Computed values

Calculations on tetragonal Ag2Cu7 (I4/mmm) with DFT (LDA) yield a magnetic moment of 0.00 μB per atom.